Calculated properties

DFT-PBEsol run on CrPdAs (P-62m), (10-10) surface plane, 22.4 Å film finished: density of states within about 0.2 eV of the Fermi level = 0.499 states/eV per atom, spin polarisation near the Fermi level = 21.59 %, largest spin moment on one atom = 3.380 μB
WC run on LaSc₂Ga₄ (Immm), (100) surface plane, 10.2 Å film finished: density of states within about 0.2 eV of the Fermi level = 0.882 states/eV per atom
hybrid DFT (HSE06) run on YScAu₂Ga₂ (P-3m1) finished: density of states within about 0.2 eV of the Fermi level = 0.282 states/eV per atom
DFT-PBEsol run on RhNi₂Zn₃ (P4/mmm), (101) surface plane, 5.5 Å film finished: density of states within about 0.2 eV of the Fermi level = 0.752 states/eV per atom
BEEF-vdW run on Pt₅PdZn₄ (P4/mmm) finished: density of states within about 0.2 eV of the Fermi level = 0.404 states/eV per atom
DFT (LDA) run on LaRuGe (P4/nmm), (100) surface, 17.2 Å film finished: density of states within about 0.2 eV of the Fermi level = 0.825 states/eV per atom
DFT (r2SCAN) run on Sr₂Ga₂Al (C2/m), (010) surface plane, 4.6 Å film (remark: doubtful) finished: density of states within about 0.2 eV of the Fermi level = 0.387 states/eV per atom
DFT-PBEsol run on PtAgBi₂ (P-3m1), (10-10) surface plane, 3.8 Å film finished: density of states within about 0.2 eV of the Fermi level = 0.240 states/eV per atom
AM05 run on ZrNi₃Zn₂ (P-3m1), (10-10) surface plane, 3.6 Å film finished: density of states within about 0.2 eV of the Fermi level = 0.458 states/eV per atom
DFT-PBEsol run on Pt2Ni (I41/amd), (001) surface, 22.8 Å film finished: density of states within about 0.2 eV of the Fermi level = 1.557 states/eV per atom, spin polarisation near the Fermi level = -43.41 %, largest spin moment on one atom = 0.805 μB
DFT (r2SCAN) run on Ti₃Ir₂NiInAl₂ (Amm2), (010) surface plane, 6.2 Å film finished: density of states within about 0.2 eV of the Fermi level = 1.028 states/eV per atom
DFT (r2SCAN) run on Ir₂Rh (P-3m1) finished: density of states within about 0.2 eV of the Fermi level = 0.974 states/eV per atom, mean Fermi velocity = 6.379 10⁵ m/s
DFT-PBEsol run on Hf₄CN (Cmmm) finished: density of states within about 0.2 eV of the Fermi level = 0.480 states/eV per atom
WC run on ScV₂Ga₄ (I4/mmm), (101) surface plane, 12.0 Å film finished: density of states within about 0.2 eV of the Fermi level = 0.826 states/eV per atom
MS0 run on Rh₃In (I4/mmm), (100) surface plane, 7.9 Å film finished: density of states within about 0.2 eV of the Fermi level = 1.068 states/eV per atom
DFT (LDA) run on Au₅Cu₄Ga₂ (C2/m), (100) surface plane, 12.8 Å film finished: density of states within about 0.2 eV of the Fermi level = 0.305 states/eV per atom